Pt3SnZrSe10 [P3m1, no. 156], at 1.5 GPa / GFN1-xTB (tight binding) (remark: doubtful: it relaxed to a cell whose proportions differ from the given one's by over 8%) / average volume per atom: 19.6 Å^3/atom